First-principles data

Within hybrid DFT (HSE06), a gallium vacancy (V_Ga) in beta-gallium sesquioxide (charge 0, spin 1/2, on the Ga site with 4 O at a mean 1.84 Å, about C1 symmetry, nucleus: Ga with 5 O at 1.88 to 2.10 Å, 3.79 Å from the atom with the most spin) (remark: this charge is never the stable one; the isotropic part lacks core polarization) is found to have a smallest-magnitude principal value of the ⁶⁹Ga hyperfine tensor of -5.99 MHz, a gallium-69 hyperfine parameter along the principal axis of second-strongest coupling of -8.07 MHz and a ⁶⁹Ga principal hyperfine coupling constant (largest in magnitude) of -8.25 MHz. A gallium vacancy (V_Ga) in alpha-gallium mononitride (charge 0, spin 3/2, about C3v symmetry, nucleus: Ga with 4 N at 1.91 to 1.97 Å, 1.91 Å from the atom with the most spin, mean of 3 alike) was studied in hybrid DFT (HSE06) (remark: the isotropic part lacks core polarization), where its smallest-magnitude principal value of the ⁶⁹Ga hyperfine tensor equals -26.6 MHz, its gallium-69 hyperfine parameter along the principal axis of second-strongest coupling equals -27.4 MHz and its ⁶⁹Ga principal hyperfine coupling constant (largest in magnitude) equals -28.0 MHz. Within hybrid DFT (HSE06), the vacancy-nitrogen pair (V_As–N_As) in zinc-blende gallium monoarsenide (charge 0, spin 1/2, about C1 symmetry, nucleus: Ga with 1 N at 2.04 Å and 3 As at 2.49 to 2.50 Å, 3.41 Å from the atom with the most spin) (remark: this charge is never the stable one; the isotropic part lacks core polarization) is found to have a smallest-magnitude principal value of the ⁶⁹Ga hyperfine tensor of 84.2 MHz, a gallium-69 hyperfine parameter along the principal axis of second-strongest coupling of 85.5 MHz and a ⁶⁹Ga principal hyperfine coupling constant (largest in magnitude) of 98.3 MHz. Within hybrid DFT (HSE06), the zinc-gallium pair (Zn_Ga–Ga_Zn) in indium gallium zinc oxide (P2/m, #10) (Ga and Zn ordered in rows, charge +1, spin 1/2, about C1 symmetry, nucleus: Ga with 5 O at 1.88 to 2.01 Å, 1.95 Å from the atom with the most spin) (remark: the isotropic part lacks core polarization) is found to have a smallest-magnitude principal value of the ⁶⁹Ga hyperfine tensor of -66.9 MHz, a gallium-69 hyperfine parameter along the principal axis of second-strongest coupling of -69.2 MHz and a ⁶⁹Ga principal hyperfine coupling constant (largest in magnitude) of -71.5 MHz. Interstitial Ga in zinc-blende GaP (F-43m) (charge 0, spin 1/2, about Cs symmetry, nucleus: Ga with 4 P at 2.33 to 2.38 Å, 2.93 Å from the atom with the most spin) was studied in hybrid DFT (HSE06) (remark: this charge is never the stable one; the state is in doubt; the isotropic part lacks core polarization), where its smallest-magnitude principal value of the ⁶⁹Ga hyperfine tensor equals 74.0 MHz, its gallium-69 hyperfine parameter along the principal axis of second-strongest coupling equals 74.0 MHz and its ⁶⁹Ga principal hyperfine coupling constant (largest in magnitude) equals 75.6 MHz.